DFT results

We ran SevenNet-0 (machine-learned potential) on a neutral vacancy on the O sublattice (next to 3 Ga and 1 Zn) in ordered ZnIn₀.₅Ga₁.₅O₄ in R-3m (pure-element reservoirs, 28-atom supercell) and found that its energy of formation is 5.23 eV. We ran PBE+D3 on a neutral vacancy on the Mg sublattice (site 1 of 2) in ordered Mg₀.₇₅Zn₀.₂₅O in Pmmm (pure-element reservoirs, 32-atom supercell) (remark: doubtful: it includes the strain energy of another functional's geometry) and found that its energy of formation is 8.39 eV. We ran RPBE on a neutral vacancy on the As sublattice in ordered AlAs₀.₅Sb₀.₅ in P-4m2 (pure-element reservoirs, 32-atom supercell) (remark: doubtful: it includes the strain energy of another functional's geometry) and found that its energy of formation is 3.25 eV. We ran PBEsol on a neutral vacancy on the O sublattice (next to 2 Mo) in MoO₃ in Pnna (32-atom supercell, Mo-rich conditions) and found that its energy of formation is 1.17 eV. We ran AM05 on a neutral Al antisite on the P site (next to 3 Al and 1 In) in ordered In₀.₂Al₀.₈P₀.₆As₀.₄ in R3m (pure-element reservoirs, 40-atom supercell) (remark: doubtful: it includes the strain energy of another functional's geometry) and found that its energy of formation is 3.59 eV. When a neutral vacancy on the Ca sublattice (6-fold site) in Ca₃BN₃ in P4/mmm (pure-element reservoirs, 28-atom supercell) is calculated with r2SCAN (remark: doubtful: it includes the strain energy of another functional's geometry), the energy of formation is 5.35 eV. We ran LDA on a neutral vacancy on the Ti sublattice in TiS₂ in P-3m1 (27-atom supercell, S-rich conditions) (remark: doubtful: it includes the strain energy of another functional's geometry) and found that its energy of formation is 2.83 eV. When a neutral Hg interstitial in HgBa2CuO4 in P4/mmm (32-atom cell, from the pure elements) is calculated with PBEsol, the energy of formation is 1.17 eV. We ran optB86b-vdW on a neutral Al interstitial in Al₂S₃ in R-3c (30-atom supercell, Al-rich conditions) (remark: doubtful: it includes the strain energy of another functional's geometry) and found that its energy of formation is 3.37 eV. When a neutral vacancy on the Nb sublattice (6-fold site) in Ta₂NbN₃ in P3 (pure-element reservoirs, 36-atom supercell) is calculated with SevenNet-0 (machine-learned potential), the energy of formation is 2.46 eV. When neutral H at an interstitial site in RhAl₃ in Pm-3m (32-atom supercell, Al-rich conditions) is calculated with PBEsol, the energy of formation is 0.97 eV. We ran PBEsol on a neutral Lu antisite on the Y site (site 3 of 3) in La₂Y₃LuO₉ in Cm (pure-element reservoirs, 30-atom supercell) (remark: doubtful: it includes the strain energy of another functional's geometry) and found that its energy of formation is 0.23 eV. When a neutral Ta vacancy in TaWMoRu in F-43m (32-atom cell, from the pure elements) is calculated with PBEsol (remark: doubtful), the energy of formation is 1.99 eV. When a neutral vacancy on the W sublattice in zeta-Fe2N-type W₂C (24-atom supercell, W-rich conditions) is calculated with PBEsol, the energy of formation is 2.18 eV. When a neutral vacancy on the In sublattice in ordered In₀.₇₅Ga₀.₂₅As in P-43m (pure-element reservoirs, 32-atom supercell) is calculated with PET-OMat-S (machine-learned potential), the energy of formation is 2.93 eV. When a neutral S antisite on the Hg site (site 1 of 2) in ordered Cd₀.₆Hg₀.₄S in R3m (pure-element reservoirs, 30-atom supercell) is calculated with r2SCAN+D4 (remark: doubtful: it includes the strain energy of another functional's geometry), the energy of formation is 2.23 eV. When a neutral Zr antisite on the Hf site (site 1 of 2) in Hf₂Zr₂N₃ in R3m (pure-element reservoirs, 28-atom supercell) is calculated with PET-OMAD-S (machine-learned potential), the energy of formation is 0.02 eV. We ran MS2 on a neutral B interstitial in hcp Ir in P63/mmc (36-atom cell, from the pure elements) (remark: doubtful: it includes the strain energy of another functional's geometry) and found that its energy of formation is 1.77 eV. We ran SevenNet-0+D3(BJ) (machine-learned potential) on a neutral vacancy on the Y sublattice in YSc₂AlN₄ in R3m (pure-element reservoirs, 32-atom supercell) and found that its energy of formation is 6.83 eV. We ran r2SCAN on a neutral P interstitial in cristobalite-type BPO4 in I-4 (30-atom cell, from the pure elements) and found that its energy of formation is 5.41 eV. When a neutral Ru antisite on the Cu site (next to 2 Cu and 6 Ru) in Ru₃Cu₃Al₂ in R-3m (pure-element reservoirs, 32-atom supercell) is calculated with PET-MAD-S 1.6 (machine-learned potential), the energy of formation is 0.69 eV. When a neutral Cs interstitial in Cs₂CoNiCl₆ in P-3m1 (pure-element reservoirs, 30-atom supercell) is calculated with PBEsol (remark: doubtful: it includes the strain energy of another functional's geometry), the energy of formation is -1.24 eV. We ran PBEsol on neutral O at an interstitial site in ZrWC₂ in R-3m (pure-element reservoirs, 28-atom supercell) and found that its energy of formation is 1.82 eV. We ran LDA on a neutral vacancy on the S sublattice in ordered InTe₀.₅Se₀.₂₅S₀.₂₅ in P3m1 (pure-element reservoirs, 32-atom supercell) (remark: doubtful: it includes the strain energy of another functional's geometry) and found that its energy of formation is 2.90 eV. When a neutral vacancy on the P sublattice in AlB₂N₂P in Imm2 (pure-element reservoirs, 30-atom supercell) is calculated with MACE-MPA-0 (machine-learned potential), the energy of formation is 0.95 eV. When a neutral P vacancy in Pt5InP in P4/mmm (28-atom cell, from the pure elements) is calculated with PBE, the energy of formation is 3.19 eV. We ran PET-OMat-S (machine-learned potential) on a neutral vacancy on the Ti sublattice in Ba₂TiO₄ in I4/mmm (pure-element reservoirs, 35-atom supercell) and found that its energy of formation is 13.25 eV. When a neutral vacancy on the S sublattice in zinc blende ZnS in F-43m (32-atom supercell, Zn-rich conditions) is calculated with vdW-DF-cx (remark: doubtful: it includes the strain energy of another functional's geometry), the energy of formation is 2.32 eV. We ran PBEsol on neutral O at an interstitial site in Na₂ThF₆ in P-62m (pure-element reservoirs, 27-atom supercell) and found that its energy of formation is 2.42 eV. We ran r2SCAN+D3(BJ)-ATM on neutral N at an interstitial site in anatase IrO₂ in I4₁/amd (30-atom supercell, O-rich conditions) (remark: doubtful: it includes the strain energy of another functional's geometry) and found that its energy of formation is 2.00 eV. When a neutral vacancy on the Se sublattice (site 2 of 3) in ordered W₀.₂₅Mo₀.₇₅S₁.₂₅Se₀.₇₅ in Cm (pure-element reservoirs, 24-atom supercell) is calculated with rev-vdW-DF2 (remark: doubtful: it includes the strain energy of another functional's geometry), the energy of formation is 2.58 eV. We ran MACE-MPA-0 (machine-learned potential) on a neutral vacancy on the Hf sublattice in ordered Hf₀.₅Ti₀.₅Si₂ in P2₁/m (pure-element reservoirs, 24-atom supercell) and found that its energy of formation is 3.69 eV.